Calculated properties

compound	space group	system	method	remark	surface formation energy [J m⁻²]
orthorhombic Zn3CdMgTe5 (100)	Imm2	thickness t = 4.4 Å	PET-MAD-S 1.6 (machine-learned potential)	-	0.29
trigonal Zn2LaSrSi2 (11-20)	P-3m1	thickness t = 4.2 Å	WC	-	1.34
tetragonal Al3CuRu2 (100)	P4/nmm	thickness t = 10.6 Å	optB86b-vdW	doubtful: it includes the strain energy of another functional's geometry	2.04
hexagonal InPdGd (10-10)	P-62m	thickness t = 19.7 Å	SevenNet-l3i5 (machine-learned potential)	-	0.88
LiInSe2	R-3m	(10-10) surface, 6.7 Å film	DFT-PBEsol	-	0.46
cubic AlNi2Mg (110)	Fm-3m	thickness t = 6.2 Å	PET-OMat-S (machine-learned potential)	-	1.36
tetragonal ordered Cd0.8Zn0.2Te (100)	I-4	thickness t = 10.1 Å	DFT-r2SCAN	-	0.52
cubic PdRhY2 (110)	Fm-3m	thickness t = 9.7 Å	r2SCAN+SOC	doubtful: it includes the strain energy of another functional's geometry	1.18